Simulation summary

| Formula | Symmetry | Case | experiment | Method | Remark | Result |
|---|---|---|---|---|---|---|
| (100) VCo₂NiSi₅ surface | Imm2 | film 5.6 angstroms in thickness | - | r2SCAN | - | calculated VBM–CBM gap 0.00 eV |
| V₂Ru₃Ir₃ | P6̄m2 | Cu_Ir, sublattice concentration 1/9 | - | HSE06 | - | density of states N(E) averaged over approximately E_F ± 0.4 eV 0.680 states/eV per atom |
| MgW₄Ir₅ | P4/mmm | - | - | HISS | - | density of states N(E) averaged over approximately E_F ± 0.2 eV 0.335 states/eV per atom |
| Sc₂O₂ClBr | Pmm2 | two-dimensional crystal, 1L | - | LDA | doubtful | VBM depth below vacuum 7.58 eV |
| CoNi₃Cu₂ | P3m1 | - | - | PBEsol | - | volume per atom 10.7 A^3/atom |
| (001) FePd₂Ni₆ surface | C2/m | film 10.8 angstroms in thickness | - | vdW-DF-cx | - | electron work function 4.67 eV |
| Ti₄SnBiN₂ | P6̄m2 | - | - | HSE06 | - | density of states N(E) averaged over approximately E_F ± 0.4 eV 0.431 states/eV per atom |
| Pd₂Sn | P6̄2m | - | Pd2Sn (C37, Pnma): band gap 0 eV (a metal, no gap) | r2SCAN | - | calculated VBM–CBM gap 0.00 eV |
| (010) Y₆N₅F surface | C2/m | film 10.3 angstroms in thickness | - | AM05 | - | calculated VBM–CBM gap 0.00 eV |
| (101̄0) ScOsGe surface | P6̄2m | film 6.0 angstroms in thickness | - | mBEEF | - | density of states N(E) averaged over approximately E_F ± 0.2 eV 0.857 states/eV per atom |
| Fe₅Co₃Pt₂ | P4/mmm | - | - | SevenNet-l3i5 (machine-learned potential) | - | enthalpy of formation -0.15 eV/atom |
| MgRu₂Ge₂ | P4/mbm | - | - | PBEsol | - | density of states N(E) averaged over approximately E_F ± 0.4 eV 0.377 states/eV per atom |